Simulation summary

F at the asymmetric 35.4° grain boundary (1 -4 1)/(-11 -4 5) (Σ27) in L12 Al3Sc, lowest-energy configuration found, 1.88 solute atoms/nm² by DFT (PBEsol) (remark: not checked against measurements; the solute changed the boundary's structure) => segregation energy averaged over the solute atoms (from the most favourable site in bulk Al3Sc, negative for binding) -1.81 eV